{"formula": "Sb2B3N3TeBr", "sg": "P321", "xc": "r2SCAN+rVV10", "computed band gap [eV]": 0.74}